Computed values

| Crystal | Symmetry | System | experiment | Theory | Result |
|---|---|---|---|---|---|
| monoclinic Cu2GaAlO4 | #7 | - | - | HSE06 | computed direct gap E_g^dir 1.47 eV; ρ 5.19 g/cc; energy relative to the most stable decomposition products 145 meV per atom |
| Ni3Si2 | Cmcm | - | Ni3Si2 (orthorhombic, Cmc21): density 6.71 g/cm³ (calculated from X-ray lattice constants) | r²SCAN | ρ 6.94 g/cc; energy relative to the most stable decomposition products 3 meV per atom; cohesion energy 5.16 eV atom⁻¹; electronic density of states at the Fermi level N(E_F) 0.29 per eV per atom |
| monoclinic ZnGaAlTiN4 | #7 | - | - | r²SCAN | bulk modulus K 188 GPa |
| monoclinic CsBe6Si9P15 | #12 | - | - | r2SCAN+rVV10 | E_form -0.4 eV atom⁻¹ |
| tetragonal K2Sr3Ti4O11F2 | #139 | - | - | HSE06 | computed band gap 3.0 eV |
| orthorhombic Be3TeSe2 | #36 | carriers: holes | - | HSE06 without spin-orbit coupling, averaged at 300 K, over all directions | average hole effective mass (HSE06, no SOC) 0.69 mₑ |
| rhombohedral Hf21TlGe2C14Sb12 | #148 | - | - | r²SCAN | total magnetic moment per atom 0.0 Bohr magnetons per atom |
| CsCuHfTe3 | Cmcm | (010) surface | - | r2SCAN+rVV10 | workfunction 1.3 eV |
| trigonal Li2Cu8Sn3 | #164 | - | - | r2SCAN+rVV10 | E_form -0.1 eV atom⁻¹ |
| rhombohedral Ba4Al6O13 | #155 | - | - | r²SCAN | elongation of the crystal's equilibrium form 1; degree of flatness of the equilibrium particle shape 1.85; largest {hkl} Wulff area fraction 48 %; average surface energy of the equilibrium crystal shape 0.89 J/m2; energy of formation of a 5 nm nanocrystal -3.146 eV atom⁻¹; equilibrium morphology sphericity 0.82 |
| trigonal Cd4(BH4)I7 (01-12) | #156 | - | - | r2SCAN+rVV10 | surface energy σ 0.2 J/m2 |
| monoclinic Ba10In12OSe9 | #8 | - | - | r2SCAN+rVV10 | total magnetic moment per atom 0.0 Bohr magnetons per atom |